Simulation summary

Crystal  Space group  System  Method  Remark  Result
Al4Co5Ti  P4/mmm  -  LDA  -  magnetic moment per atom 0.0 Bohr magnetons per atom
Br3Cd3Sb  Pm-3m  -  PET-MAD-S 1.6 (machine-learned potential)  -  average volume per atom 28 Å3/atom
ordered Mg0.5Cd0.25Zn0.25S  P3m1  P3m1 atomic arrangement with 30% mixed pairs  PBEsol+D3(BJ)  doubtful: it includes the strain energy of another functional's geometry  energy difference ΔE with respect to the P3m1 arrangement having 20% dissimilar-atom pairs 1.229 meV per atom
La2MgO5Sr  Immm  -  PBEsol+D3  doubtful  CBM effective mass 1.04 m_e
BaAgZn6  P4/mmm  -  HSEsol  -  density of states N(E) averaged over approximately EF ± 0.2 eV 0.381 states/eV per atom
Hf4MoSi3  I4/mcm  +1.6% biaxial strain in the (110) plane  r2SCAN  doubtful  strain energy 9.552 meV per atom
Ir3La2MnP4  P-4m2  -  SCAN+rVV10  -  average volume per atom 16 Å3/atom
TaVW6  Cmmm  -  PBEsol  -  ΔHf -0.1 eV per atom
PtAu3Pd3Al  C2/c  -  r2SCAN  -  calculated bandgap 0.0 eV
CdI2-type Te2V  -  biaxially strained by +3% in the (0001) plane, cell otherwise fixed  MS0  -  density of states N(E) averaged over approximately EF ± 0.2 eV 0.550 states/eV per atom; mean Fermi speed 3.285 10⁵ m/s; spin polarisation in the vicinity of the Fermi level 60.28 %; max. atomic spin moment ms 1.608 Bohr magnetons
LaMnNP  P4/nmm  under biaxial strain of +1.5% in the (001) plane  PBEsol  -  average volume per atom 15 Å3/atom
Ag2GeO4Sr  I222  -  SevenNet-0 (machine-learned potential)  -  average volume per atom 15 Å3/atom